Calculated properties

monoclinic RuMn3N (C2, monoclinic)
functional: PET-OMat-S (machine-learned potential)
remark: not the ground state; doubtful: it relaxed to a cell whose proportions differ from the given one's by over 8%
lowest optical-branch frequency at the BZ center (negative for an imaginary mode): -129.1 cm-1

hexagonal AlNbC2 (P63mc, hexagonal)
functional: PET-OMat-S (machine-learned potential)
lowest optical-branch frequency at the BZ center (negative for an imaginary mode): 97.44 cm-1

monoclinic LaYNb2O8 (C2, monoclinic)
functional: MACE-MPA-0 (machine-learned potential)
lowest optical-branch frequency at the BZ center (negative for an imaginary mode): 111.3 cm-1

wurtzite CdSe (P63mc), +1.5% shear strain between [11-20] and [1-100]
functional: DFT-PBEsol
lowest optical-branch frequency at the BZ center (negative for an imaginary mode): 32.51 cm-1

monoclinic Ag3Cu3In2 (Pm, monoclinic)
functional: PET-OMat-S (machine-learned potential)
lowest optical-branch frequency at the BZ center (negative for an imaginary mode): 59.26 cm-1

hexagonal diamond Sn
functional: DFT-r2SCAN
lowest optical-branch frequency at the BZ center (negative for an imaginary mode): 31.55 cm-1

trigonal Al2PAs (P3m1, trigonal), -4.5% biaxial strain in the (11-20) plane, other dimensions held
functional: DFT-PBEsol
lowest optical-branch frequency at the BZ center (negative for an imaginary mode): 39.76 cm-1
mean electronic dielectric constant ε_∞: 8.914
mean long-wavelength refractive index: 2.986

rhombohedral AgAsNF (R3m, rhombohedral)
functional: SevenNet-0+D3(BJ) (machine-learned potential)
lowest optical-branch frequency at the BZ center (negative for an imaginary mode): -65.16 cm-1

nordenskiöldine (CaB2SnO6)
functional: DFT-PBE
lowest optical-branch frequency at the BZ center (negative for an imaginary mode): 164.4 cm-1
mean electronic dielectric constant ε_∞: 3.295
mean long-wavelength refractive index: 1.815
birefringence n_∥ − n_⊥ relative to the optic axis: -0.153
lab value: refractive index 1.778 (nordenskiöldine, dolomite type, at 589 nm, in the basal plane, natural mineral), size of the birefringence 0.118 (nordenskioldine)

cubic AgAu2Ga (F-43m, cubic)
functional: RPBE
lowest optical-branch frequency at the BZ center (negative for an imaginary mode): 89.23 cm-1

orthorhombic WIrO4 (Cmmm, orthorhombic)
functional: PET-OMat-S (machine-learned potential)
remark: doubtful: it relaxed to a cell whose proportions differ from the given one's by over 8%
lowest optical-branch frequency at the BZ center (negative for an imaginary mode): 136.1 cm-1

1T-NbSe2 (P-3m1)
functional: optB88-vdW
lowest optical-branch frequency at the BZ center (negative for an imaginary mode): 142.7 cm-1

trigonal InGaN2 (P3m1, trigonal), +2.4% uniaxial strain along [0001], other dimensions held
functional: DFT-PBEsol
lowest optical-branch frequency at the BZ center (negative for an imaginary mode): 106.5 cm-1

trigonal InAl2Sb3 (P3m1, trigonal), +1.5% uniaxial strain along [1-100]
functional: PET-OMAD-S (machine-learned potential)
lowest optical-branch frequency at the BZ center (negative for an imaginary mode): 36.64 cm-1

tetragonal W4Pt3 (I4mm, tetragonal)
functional: EAM (force field)
remark: doubtful: it relaxed to a cell whose proportions differ from the given one's by over 8%
lowest optical-branch frequency at the BZ center (negative for an imaginary mode): 37.35 cm-1

hexagonal MoPb2 (P6222, hexagonal)
functional: PET-OMat-S (machine-learned potential)
lowest optical-branch frequency at the BZ center (negative for an imaginary mode): 34.25 cm-1

monoclinic Mg3CdZn4S8 (Pm, monoclinic)
functional: MACE-MPA-0 (machine-learned potential)
lowest optical-branch frequency at the BZ center (negative for an imaginary mode): 42.49 cm-1

Ge2SSe, atomically thin sheet, +2% biaxial strain in its plane
functional: DFT-PBEsol
lowest optical-branch frequency at the BZ center (negative for an imaginary mode): 74.32 cm-1

In2SeS (P-3m1)
functional: MACE-MPA-0+D3(BJ) (machine-learned potential)
lowest optical-branch frequency at the BZ center (negative for an imaginary mode): 20.49 cm-1

tetradymite-type Sb2SeTe2 (R-3m)
functional: DFT (LDA)
lowest optical-branch frequency at the BZ center (negative for an imaginary mode): 50.66 cm-1

A15 Ti3Au, +1.6% biaxial strain in the (001) plane, other dimensions held
functional: PET-MAD-S 1.6 (machine-learned potential)
lowest optical-branch frequency at the BZ center (negative for an imaginary mode): 95.38 cm-1

trigonal InAlPSb (P3m1, trigonal)
functional: DFT-PBEsol
lowest optical-branch frequency at the BZ center (negative for an imaginary mode): 44.69 cm-1

monoclinic Co2GeSi (P21, monoclinic), +1.2% uniaxial strain along [001]
functional: DFT-r2SCAN
lowest optical-branch frequency at the BZ center (negative for an imaginary mode): 118.6 cm-1

chalcopyrite CuGaSe2 (I-42d), at 1 GPa
functional: PET-OMat-S (machine-learned potential)
lowest optical-branch frequency at the BZ center (negative for an imaginary mode): 58.35 cm-1

cubic Ge2Si (Fm-3m, cubic), on the lattice of Ni2Si
functional: DFT (LDA)
lowest optical-branch frequency at the BZ center (negative for an imaginary mode): 301.0 cm-1

corundum-type In2O3 (R-3c, rhombohedral)
functional: DFT (LDA)
lowest optical-branch frequency at the BZ center (negative for an imaginary mode): 126.5 cm-1

rhombohedral KNaP2O6 (R3, rhombohedral)
functional: SevenNet-0 (machine-learned potential)
lowest optical-branch frequency at the BZ center (negative for an imaginary mode): 158.1 cm-1

orthorhombic K2NaGaAs2 (Ibam, orthorhombic), -2% biaxial strain in the (001) plane
functional: DFT-PBEsol
lowest optical-branch frequency at the BZ center (negative for an imaginary mode): 73.43 cm-1

PtSe2, atomically thin sheet, +1.5% biaxial strain in its plane
functional: GFN1-xTB (tight binding)
lowest optical-branch frequency at the BZ center (negative for an imaginary mode): 145.7 cm-1

hexagonal-diamond Ge (P63/mmc, hexagonal), +0.75% biaxial strain in the (0001) plane
functional: GFN1-xTB (tight binding)
lowest optical-branch frequency at the BZ center (negative for an imaginary mode): 49.69 cm-1

hexagonal HfMoN2 (P-6m2, hexagonal)
functional: DFT-PBE
lowest optical-branch frequency at the BZ center (negative for an imaginary mode): 147.6 cm-1

trigonal Rh3Si2 (P-3m1, trigonal), +2% biaxial strain in the (0001) plane
functional: MACE-MPA-0 (machine-learned potential)
lowest optical-branch frequency at the BZ center (negative for an imaginary mode): 162.9 cm-1